Calculated properties

Within PBEsol on HSE06 geometries, Mn on a lattice site in cubic C (space group Fd-3m, No. 227) (charge 0, spin 1/2, about D2d symmetry, nucleus: C with 4 C at 1.54 to 1.55 Å, 2.96 Å from the atom with the most spin, mean of 4 alike) is found to have a ¹³C Fermi contact term a of -0.54 MHz, a ¹³C anisotropic hyperfine parameter b (A∥ = a + 2b) of 0.84 MHz and a net unpaired spin inside the atomic Voronoi polyhedron of 0.000 electrons.